r2SCAN+rVV10 predicts that Y2InSe in R-3m has a L* value of 77, a CIE a* of -1, a CIELAB b* (+ yellow, − blue) of 16 and a chroma (C*ab) of 16. r2SCAN gives La2Pd4Ge3P in P-4m2 a L* value of 75, a CIE a* of -2, a CIELAB b* (+ yellow, − blue) of 7 and a chroma (C*ab) of 7. r2SCAN gives Ba3Pd4Ge4 (barium palladium germanide) in Immm, #71 a L* value of 77, a CIE a* of -1, a CIELAB b* (+ yellow, − blue) of 20 and a chroma (C*ab) of 20. r2SCAN gives intermetallic HfZr2Pt in Imm2, #44 a L* value of 81, a CIE a* of 2, a CIELAB b* (+ yellow, − blue) of 4 and a chroma (C*ab) of 4. r2SCAN predicts that intermetallic Sc3HfIr12 in P4/mmm, #123 has a L* value of 83, a CIE a* of -6, a CIELAB b* (+ yellow, − blue) of 14 and a chroma (C*ab) of 15. r2SCAN predicts that hcp hafnium metal has a L* value of 80, a CIE a* of -5, a CIELAB b* (+ yellow, − blue) of 0.00 and a chroma (C*ab) of 5. r2SCAN predicts that intermetallic Ta6NbMo5 in Cmmm, #65 has a L* value of 76, a CIE a* of 3, a CIELAB b* (+ yellow, − blue) of 0.00 and a chroma (C*ab) of 3. r2SCAN gives Y2Rh3IrP4 (yttrium rhodium iridium phosphide) in P-4m2, #115 a L* value of 73, a CIE a* of 0.00, a CIELAB b* (+ yellow, − blue) of 3 and a chroma (C*ab) of 3. r2SCAN+rVV10 gives La4CuAu2Sb8 (lanthanum copper gold antimonide) in I-42m, #121 a L* value of 74, a CIE a* of -3, a CIELAB b* (+ yellow, − blue) of -2 and a chroma (C*ab) of 3. r2SCAN predicts that Yb4Rh7As6 (ytterbium rhodium arsenide) in Im-3m, #229 has a L* value of 76, a CIE a* of -1, a CIELAB b* (+ yellow, − blue) of 0.00 and a chroma (C*ab) of 1. r2SCAN predicts that PdPt5Cu4 in P4/mmm has a L* value of 85, a CIE a* of 0.00, a CIELAB b* (+ yellow, − blue) of 8 and a chroma (C*ab) of 8. r2SCAN predicts that intermetallic ScAu3 in I4/mmm, #139 has a L* value of 72, a CIE a* of 6, a CIELAB b* (+ yellow, − blue) of 2 and a chroma (C*ab) of 6. r2SCAN predicts that CaAgAu4 in F-43m has a L* value of 79, a CIE a* of 6, a CIELAB b* (+ yellow, − blue) of -4 and a chroma (C*ab) of 7. r2SCAN predicts that intermetallic CuAu2Zn4 in R-3m, #166 has a L* value of 94, a CIE a* of -8, a CIELAB b* (+ yellow, − blue) of 22 and a chroma (C*ab) of 23. r2SCAN predicts that intermetallic HfZrNiRh in F-43m, #216 has a L* value of 70, a CIE a* of 9, a CIELAB b* (+ yellow, − blue) of 4 and a chroma (C*ab) of 10. r2SCAN gives intermetallic Pd4CuAu in P4/mmm, #123 a L* value of 84, a CIE a* of 0.00, a CIELAB b* (+ yellow, − blue) of 6 and a chroma (C*ab) of 6.